HSE gives missing O atom near the interface of amorphous Al2O3 with amorphous SiO2 (at a depth of 5.2 Å in amorphous Al2O3 from interface 1) (remark: one site in one model; one charge is only metastable; the glass itself may hold the carrier; includes a wider rearrangement of the stack; the carrier is trapped on other atoms nearby; this method missed its lab check) a (0/-1) charge transition level above the VBM of amorphous Al2O3 of 5.49 eV.